Calculations on the reaction H* + H* → H2(g) (recombinative desorption) at two neighbouring top atoms (Ga-H and Ga-H) on H-covered Al0.5Ga0.5N(0001) (H on three top atoms in four, 1.02 nm² cell) with r2SCAN+rVV10 (remark: its k-points omit Γ, so the gap may be too wide; one random arrangement of the alloy) yield a slab LUMO energy relative to vacuum after the reaction step (any gaseous product removed) of -4.20 eV. With HSE06-D3(BJ)//r2SCAN+rVV10, we obtain for the etch step (*C)3Si• + COF2(g) → (*C)3SiF + COF(g) (the dangling bond taking F from COF2) on H-covered 4H-SiC(0001) with one adatom bound to each topmost Si (0.98 nm² cell) (remark: on the hexagonally stacked one of this polytype's two terraces) a lowest unoccupied energy level of the slab relative to vacuum after the reaction step and removal of any gaseous product of -3.29 eV. With HSE06-D3(BJ)//r2SCAN+rVV10, we obtain for the reaction Ge-O-H* + SiMe3(NMe2) → Ge-O-SiMe3* + HNMe2 (next cycle's ligand exchange; following O-H* + GeCl4 → O-GeCl3* + HCl and then O-GeCl3* + H2O → O-GeCl2(OH)* + HCl and then O-GeCl2(OH)* + H2O → O-GeCl(OH)2* + HCl and then O-GeCl(OH)2* + H2O → O-Ge(OH)3* + HCl; the grafted Ge is bonded to one O of the surface) on α-cristobalite SiO2(101) with a single-silanol density of 4.9 nm⁻² (1.63 nm² cell) a slab LUMO energy relative to vacuum after the reaction step (any gaseous product removed) of -1.55 eV. Calculations on the etch step (*GeH)(*Si)2Si(OH) + HF(g) + HF(g) → (*GeH)(*Si)2SiF + HF(g) + H2O(g) (HF replacing OH, with a second HF as the proton's relay) on Si0.5Ge0.5(100) with coadsorbed OH (on every dimer Si) and H (on every dimer Ge) in an alternating-side pattern along the row (at the Si that starts bonded to O at 1.66, Si at 2.35, Si at 2.36 and Ge at 2.47 Å, whose 1.66 Å bond breaks, 1.22 nm² cell) with HSE06-D3(BJ)//r2SCAN+rVV10 (remark: its k-points omit Γ, so the gap may be too wide; one random arrangement of the alloy) yield a lowest unoccupied energy level of the slab relative to vacuum after the reaction step and removal of any gaseous product of -3.37 eV. With HSE06-D3(BJ)//r2SCAN+rVV10, we obtain for the etch step (*Ge)GeCl3 + HF(g) → *GeH + GeCl3F(g) (HF breaking the last Ge-Ge back bond) on H-Ge(111) surface with each top Ge atom singly terminated (1.25 nm² cell) (remark: its k-points omit Γ, so the gap may be too wide) a lowest unoccupied energy level of the slab relative to vacuum after the reaction step and removal of any gaseous product of -3.05 eV.